First-principles data

SevenNet-l3i5 (machine-learned potential) run on Ti5CoIn2N2 [I4/mmm] (remark: not the ground state) finished: shear modulus (VRH average) = 48.97 GPa, Young's modulus (Voigt–Reuss–Hill average) = 131.5 GPa, highest Gamma-point phonon wavenumber of the calculated cell = 491.3 1/cm, Poisson's ratio from the Hill-averaged bulk and shear moduli = 0.343, longitudinal sound speed in the polycrystalline material = 5.626 km/s, isotropic aggregate VS = 2.749 km/s
SevenNet-0 (machine-learned potential) run on orthorhombic CuAlSnO₄ [Imma] finished: shear modulus (VRH average) = 28.61 GPa, Young's modulus (Voigt–Reuss–Hill average) = 79.80 GPa, highest Gamma-point phonon wavenumber of the calculated cell = 559.2 1/cm
PET-OMAD-S (machine-learned potential) run on rhombohedral AuInTe₂ [R3m] finished: shear modulus (VRH average) = 11.80 GPa, Young's modulus (Voigt–Reuss–Hill average) = 32.62 GPa, elastic stiffness coefficient c11 = 75.41 GPa, elastic stiffness coefficient c12 = 50.23 GPa, elastic stiffness coefficient c13 = 27.42 GPa, elastic stiffness coefficient c33 = 64.32 GPa
DFT (r2SCAN) run on zinc-blende Si₀.₅Ge₀.₅ [F4̄3m] finished: shear modulus (VRH average) = 63.85 GPa, Young's modulus (Voigt–Reuss–Hill average) = 152.9 GPa, ΔE_mix vs. Fd3̄m Ge and Fd3̄m Si = 13.78 meV/atom, Poisson's ratio from the Hill-averaged bulk and shear moduli = 0.198, longitudinal sound speed in the polycrystalline material = 6.572 km/s, isotropic aggregate VS = 4.034 km/s
PET-MAD-S 1.6 (machine-learned potential) run on Zn4S3Te [Amm2] finished: shear modulus (VRH average) = 30.46 GPa, Young's modulus (Voigt–Reuss–Hill average) = 79.11 GPa, Poisson's ratio from the Hill-averaged bulk and shear moduli = 0.299, longitudinal sound speed in the polycrystalline material = 4.785 km/s, isotropic aggregate VS = 2.564 km/s, Debye temperature derived from elastic moduli = 305.4 K
PET-OMat-S (machine-learned potential) run on monoclinic ordered In₀.₆₂₅Al₀.₂₅Ga₀.₁₂₅Te [C2] finished: shear modulus (VRH average) = 11.94 GPa, Young's modulus (Voigt–Reuss–Hill average) = 29.68 GPa, highest Gamma-point phonon wavenumber of the calculated cell = 297.2 1/cm, Poisson's ratio from the Hill-averaged bulk and shear moduli = 0.243, longitudinal sound speed in the polycrystalline material = 2.534 km/s, isotropic aggregate VS = 1.476 km/s
GFN1-xTB (tight binding) run on In3GaN3As [Cm] finished: shear modulus (VRH average) = 14.36 GPa, Young's modulus (Voigt–Reuss–Hill average) = 40.15 GPa, highest Gamma-point phonon wavenumber of the calculated cell = 429.7 1/cm, enthalpy of mixing ΔH_mix from the Cm end members In₄N₃As and Ga₄N₃As = -62.99 meV/atom, Poisson's ratio from the Hill-averaged bulk and shear moduli = 0.398, Vickers hardness predicted by an empirical model = 2.169 GPa
PET-MAD-S 1.6 (machine-learned potential) run on Ge3Sn3Si2 [Cm] finished: shear modulus (VRH average) = 26.61 GPa, Young's modulus (Voigt–Reuss–Hill average) = 68.54 GPa, highest Gamma-point phonon wavenumber of the calculated cell = 366.6 1/cm, enthalpy of mixing ΔH_mix from the Cm end members Ge₃Si₅ and Ge₃Sn₅ = 47.03 meV/atom